First-principles data

A Ga atom (bonded to 4 O; 3.25 Å from the defect) at interstitial H (charge -1; as H on metal; nearest metals In at 1.8 Å, Ga at 2.7 Å, Zn at 2.9 Å, Ga at 2.9 Å and In at 2.9 Å) in a-InGaZnO$_{4}$ model prepared by cooling at 3 K/ps was studied in HSE06 on r²SCAN geometries (remark: such values missed their lab check; a learned potential made the glass; usually not the lowest form at this charge; includes a lasting rearrangement of the glass), where its quadrupole coupling C_Q of ⁷¹Ga equals 28.4 MHz.

Within HSE06 on r²SCAN geometries, a Ga atom (neighbours O at 1.80, 1.87, 1.89 and 1.90 Å; nearest metal Ga at 2.94 Å; 2.37 Å from the defect) at interstitial H (charge +1; as a hydroxyl; nearest metals Ga at 2.4 Å, Ga at 2.6 Å, Ga at 2.6 Å, Ga at 3.1 Å and Ga at 3.4 Å) in Ga$_{2}$O$_{3}$ with an amorphous structure (remark: such values missed their lab check; a learned potential made the glass; includes a lasting rearrangement of the glass) is found to have a quadrupole coupling C_Q of ⁷¹Ga of -24.5 MHz and a field-gradient asymmetry η of 0.29.

Within HSE06 on r²SCAN geometries, a Ga atom (bonded to 5 O at 1.86 to 2.02 Å) in Ga-Zn-O in the amorphous phase (Ga:Zn at. ratio 5:1) (defect-free, quenched sample 1) (remark: such values missed their lab check; a learned potential made the glass) is found to have a quadrupole coupling C_Q of ⁷¹Ga of 15.5 MHz.

Within LAK on r²SCAN geometries, a Ga atom (bonded to 4 O at 1.82 to 1.87 Å) in In-Ga-O in the amorphous phase (In:Ga at. ratio 1:2) (defect-free, quenched sample 1) (remark: such values missed their lab check; a learned potential made the glass) is found to have a quadrupole coupling C_Q of ⁷¹Ga of 17.5 MHz.

Within HSE06 on r²SCAN geometries, a Ga atom (with a share of the trapped electrons; neighbours O at 1.86, 1.87 and 1.88 Å; nearest metal Ga at 2.51 Å; 1.59 Å from the defect) at an O vacancy (charge 0; the missing O was bonded to 2 Ga and 2 Zn; nearest metals Ga at 1.4 Å, Ga at 1.6 Å, Zn at 2.3 Å, Zn at 2.8 Å and Zn at 2.9 Å) in Ga-Zn-O in the amorphous phase (Ga:Zn at. ratio 1:1) (remark: such values missed their lab check; a learned potential made the glass) is found to have a quadrupole coupling C_Q of ⁷¹Ga of 16.9 MHz and a field-gradient asymmetry η of 0.78.

A Ga atom (bonded to 5 O; 2.43 Å from the defect) at interstitial H (charge +1; as a hydroxyl; nearest metals Ga at 2.4 Å, Ga at 2.4 Å, Zn at 2.4 Å, Ga at 2.7 Å and Zn at 2.8 Å) in a-InGaZnO (In:Ga:Zn = 1:2:1) was studied in HSE06 on r²SCAN geometries (remark: such values missed their lab check; a learned potential made the glass), where its quadrupole coupling C_Q of ⁷¹Ga equals 14.4 MHz.

A Ga atom (bonded to 4 O; 2.51 Å from the defect) at interstitial H (charge -1; as a hydroxyl; nearest metals Ga at 2.5 Å, Zn at 2.5 Å, Ga at 2.6 Å, In at 3.0 Å and Zn at 3.4 Å) in a-InGaZnO (In:Ga:Zn = 1:3:2) was studied in HSE06 on r²SCAN geometries (remark: such values missed their lab check; a learned potential made the glass; metals trap two of the electrons, and in HSE06 such forms are almost never as stable as charge +1), where its quadrupole coupling C_Q of ⁷¹Ga equals 26.0 MHz.

Within DFT-r2SCAN, a Ga atom (bonded to 4 O; 3.70 Å from the defect) at an O vacancy (charge 0; the missing O was bonded to 2 Ga and 2 Zn; nearest metals Ga at 1.4 Å, Ga at 1.6 Å, Zn at 2.1 Å, Zn at 2.6 Å and Ga at 3.4 Å) in Ga-Zn-O in the amorphous phase (Ga:Zn at. ratio 2:1) (remark: such values missed their lab check; a learned potential made the glass) is found to have a quadrupole coupling C_Q of ⁷¹Ga of 30.0 MHz and a field-gradient asymmetry η of 0.49.

A Ga atom (with a share of the trapped electrons; neighbours O at 1.84, 1.96 and 2.04 Å; nearest metal In at 2.66 Å; 1.62 Å from the defect) at an O vacancy holding one H (charge -1; as H on metal; the missing O was bonded to 3 In and 1 Zn; nearest metals Ga at 1.6 Å, In at 1.7 Å, In at 2.4 Å, Zn at 3.0 Å and In at 3.6 Å) in a-InGaZnO (In:Ga:Zn = 2:1:1) was studied in HSE06 on r²SCAN geometries (remark: such values missed their lab check; a learned potential made the glass; metals trap two of the electrons, and in HSE06 such forms are almost never as stable as charge +1), where its quadrupole coupling C_Q of ⁷¹Ga equals -26.5 MHz and its field-gradient asymmetry η equals 0.78.

Within LAK on r²SCAN geometries, a Ga atom (bonded to 5 O at 1.84 to 2.08 Å) in a-InGaZnO (In:Ga:Zn = 4:2:3) (defect-free, quenched sample 1) (remark: such values missed their lab check; a learned potential made the glass; the sign means little, as η is near 1) is found to have a quadrupole coupling C_Q of ⁷¹Ga of -18.9 MHz.

Within LAK on r²SCAN geometries, a Ga atom (neighbours O at 1.83, 1.85, 1.86 and 1.92 Å; nearest metal Zn at 2.79 Å; 2.92 Å from the defect) at interstitial H (charge +1; as a hydroxyl; nearest metals In at 2.5 Å, In at 2.7 Å, In at 2.7 Å, In at 2.9 Å and Ga at 2.9 Å) in amorphous In-Ga-Zn oxide (In:Ga:Zn = 3:2:1) (remark: such values missed their lab check; a learned potential made the glass; the sign means little, as η is near 1) is found to have a quadrupole coupling C_Q of ⁷¹Ga of -16.0 MHz and a field-gradient asymmetry η of 0.96.

Within HSE06 on r²SCAN geometries, a Ga atom (bonded to 4 O at 1.82 to 1.90 Å) in amorphous In-Ga-Zn oxide (In:Ga:Zn = 1:1:2) (defect-free, quenched sample 2) (remark: such values missed their lab check; a learned potential made the glass) is found to have a quadrupole coupling C_Q of ⁷¹Ga of 23.6 MHz.